First-principles data

| Crystal | Case | Theory | Remark | Log10 of the backward rate constant in s⁻¹ (300 °C, per site at unit coverages) |
|---|---|---|---|---|
| reaction MoCp(CO)2(NO)* + O* → Mo(CO)2(NO)* + cyclo[CH(O)CHCHCHCH]* on Mo(111) | - | harmonic transition-state theory on r2SCAN+rVV10//rev-vdW-DF2 | the same calculation in rev-vdW-DF2 missed its lab check on barriers; the path's real top is probably higher; only an estimate, as no saddle converged | 2.3 |
| the reaction H2O2* → OOH* + H* on Ir(111) precovered with 2.9 CH2CHCH2 per nm² | 1.03 nm² cell | harmonic transition-state theory on optB88-vdW//rev-vdW-DF2 | the same calculation in rev-vdW-DF2 missed its lab check on clean surfaces' barriers; an adsorbed state may be short-lived | 6.7 |